With ωB97M-V//ωB97X-D3(BJ), we obtain for the pre-abstraction complex for RhCl(CO)2 + H → Rh(CO)2 + HCl (gas phase) (spin-1/2 state) (remark: not checked against measurements) an enthalpy at 298 K relative to the separated reactants of -179.8 kJ/mol.
Calculations on silicon-doped HfO2, monoclinic P21/c polymorph, 9.38% cation-site doping (zero pressure, one Hf29Si3O64 SQS) with HSE (remark: not checked against measurements; the monoclinic phase is strongly distorted) yield a mean optical permittivity of 4.18.
With ωB97M-V/SMD//B3LYP-D4, we obtain for the aqueous cleavage of the B-O bond of B(OH)2-OSi(OH)3 (a cluster model of borosilicate glass) by NH2OH (by its O) (3 additional explicit waters, etchant concentration 1 mol/L, associative mechanism, alternative to the lowest-energy path located) (remark: this method missed its lab check) a Gibbs energy barrier at 25 °C (largest rise from the reactants or any minimum reached first) of 59.2 kJ/mol.
With ωB97M-V//ωB97X-D3(BJ), we obtain for POBr → PO + Br (gas phase) (remark: not checked against measurements) a bond dissociation energy at 0 K of 3.05 eV.
With rev-vdW-DF2, we obtain for the band of the O-H stretch of hydrogen-bonded OH bonded to two Al and Hf (one mode per cell) at the reacting site after the step O-H* + Hf(OMe)4 → O-Hf(OMe)3* + MeOH on hydroxylated alpha-Al2O3 (0001) carrying 15.3 × 10¹⁴ bridging OH/cm² (computational cell 1.4 nm² in area) (remark: the product may have lower forms) a mean length of the stretching bonds of 0.984 Å.
With harmonic transition-state theory on RPBE//rev-vdW-DF2, we obtain for SiHOH(ads) → OH(ads) + SiH(ads) on hexagonal MoSi2(10-11) (Si termination) a log10 of the forward rate constant in s⁻¹ (200 °C) of 11.2, a log10 of the forward rate constant in s⁻¹ (300 °C) of 11.5, a log10 of the forward rate constant in s⁻¹ (400 °C) of 11.7 and a log10 of the backward rate constant in s⁻¹ (300 °C, per site at unit coverages) of 9.2.
With TASK, we obtain for oxygen vacancy near the a-HfO2/a-Al2O3 interface (z = 1.0 Å into a-Al2O3 (z = 0 at interface 2), bonding neighbors: 2 Al, 1 Hf) (remark: one site in one model; not converged with the cell's size; a lower structure may be missing; the same calculation in HSE06 missed its lab check) a transition level above valence band of amorphous HfO2 (+2/0) of 3.36 eV.
Calculations on the complex formed by a monovacancy and H in an interstitial position (v_C–H_i) in diamond (C) (charge 0, spin 3/2, about C3v symmetry, nucleus: C with 4 C at 1.53 to 1.55 Å, 2.39 Å from the atom with the most spin, mean of 9 alike) with DD-PBE0 on HSE06 geometries (remark: a state with opposed spins is lower; not HSE06's ground state) yield an isotropic ¹³C hyperfine coupling a of 11.7 MHz, an axial ¹³C hyperfine coupling b (A∥ = a + 2b) of 1.92 MHz and a net spin on the atom (in its Voronoi cell) of 0.043 electrons.